Q: What does r²SCAN give for Pb2CdS3 [I4/mmm]?
A: The electron effective mass is 0.21 electron masses.

Task: estimate the r²SCAN result for LiAgHgSnS3Te [Cm].
Answer: electron effective mass 0.15 electron masses

Q: What does HSE06 give for Ag2LiSbSe4 [I-42m]?
A: The electron effective mass is 0.18 electron masses.

Task: estimate the AM05 result for BeCd3S4 [I-42m].
Answer: electron effective mass 0.18 electron masses

Q: What does r²SCAN give for chalcopyrite zinc silicon phosphide [I-42d] (biaxially strained by +0.8% in the (001) plane)?
A: The electron effective mass is 0.36 electron masses.
Experiment gives unstrained ZnSiP2 (I-42d) an electron mass of 0.4 m_e (single crystal).

Q: What does r²SCAN give for Cs2InBiI6 [R3]?
A: The electron effective mass is 0.13 electron masses.

Task: estimate the LDA result for MgAl2Se2Te2 [C2].
Answer: electron effective mass 0.23 electron masses

Q: What does r²SCAN give for Sr4MgSe5 [I4/mmm] (in the Sr4MgS5 lattice)?
A: The electron effective mass is 0.38 electron masses.

Q: What does vdW-DF give for α-nitrogen [Pa-3]?
A: The electron effective mass is 1.93 electron masses.

Q: What does rVV10 give for C2H8N4O3 [P2_1/c] (at 1 gigapascals)?
A: The electron effective mass is 1.62 electron masses.

Q: What does r2SCAN-L give for SrBiO3 [P21/c]?
A: The electron effective mass is 0.40 electron masses.

Task: estimate the r²SCAN result for CaSF [C2/m].
Answer: electron effective mass 0.83 electron masses

Q: What does r2SCAN+D3(BJ) give for CF5NS2 [P-1] (+2% biaxial strain in the (100) plane, other dimensions held) (remark: doubtful: two programs disagree under rev-vdW-DF2)?
A: The electron effective mass is 3.51 electron masses.

Q: What does r²SCAN give for Cs2TlCl5 [I4mm] (-0.75% [110] uniaxial strain)?
A: The electron effective mass is 0.69 electron masses.

Task: estimate the LDA result for Cu2ZnCdGa2S6 [P1] (biaxially strained by +2.4% in the (001) plane).
Answer: electron effective mass 0.11 electron masses

Q: What does PBEsol give for CsMg3ZnSbAs2 [Pmm2]?
A: The electron effective mass is 0.15 electron masses.